Simulation summary

Compound & Case & Functional & Remark & Result \\
\hline
bare alpha-Al₂O₃ (0001) & C atom (bonded to 3 H and C; C-C 1.55 Å; one of 3 alike) of intact adsorbed W(NtBu)2(NMe2)2, surface concentration Γ = 0.73 nm⁻² & HSE06 ΔSCF on r2SCAN+rVV10 geometries & its lab check passed, but had no case like this & C 1s core ionization energy (relative to the vacuum level of the surface with no adsorbate, calibrated using one experimental peak) 290.81 eV \\
clean (110) surface of tungsten & C atom (bonded to 3 H and C; C-C 1.50 Å) of intact adsorbed acetone, surface concentration Γ = 0.88 nm⁻² & RPBE ΔSCF on r2SCAN+rVV10 geometries & its lab check passed, but had no case like this & C 1s binding energy (referenced to the Fermi level, calibrated to one measured line) 284.61 eV \\
hydroxylated α-cristobalite SiO₂(101) (single silanols, 4.9 OH/nm²) & C atom (in C10H25HfN2O; bonded to O and 3 C) of the adsorbed product of the step O-Hf(NEtMe)3* + tBuOH → O-Hf(NEtMe)2(OtBu)* + HNEtMe (earlier: Hf(NEtMe)4 binds at O-H and loses NEtMe as HNEtMe), surface concentration Γ = 0.61 nm⁻² & r2SCAN ΔSCF on r2SCAN+rVV10 geometries & its lab check passed, but had no case like this; the product may have lower forms & C 1s core ionization energy (relative to the vacuum level of the surface with no adsorbate, calibrated using one experimental peak) 291.78 eV \\
gaseous tris(acetylacetonato)gallium (Ga(acac)3) & C atom (bonded to O and 2 C; one of 6 alike), isolated molecule & RPBE ΔSCF on r2SCAN+rVV10 geometries & its lab check passed, but lacked some of these elements & C 1s binding energy (referenced to the vacuum level, calibrated to one measured line) 291.89 eV; E_B(C 1s) − E_B(C 1s of C bonded to 4 H in gas-phase CH₄) 1.05 eV \\